TiVO4 (P2/c); r2SCAN+U; net spin moment 0.17 μB/atom
Ca2Ho3Se6 (C2/m); r2SCAN+rVV10 (remark: 4f moments left out); net spin moment 0.00 μB/atom